Calculated properties

Crystal & Symmetry & Method & Result \\
\hline
HgSiAsH & P3m1 & rev-vdW-DF2 & average volume per atom 23 Å³/atom \\
intermetallic La$_{2}$RuLi$_{3}$ & R$\bar{3}$m & SevenNet-0 (machine-learned potential) & lowest q = 0 optical phonon frequency ν$_{opt}$ (minus sign if imaginary) -55.94 cm^-1 \\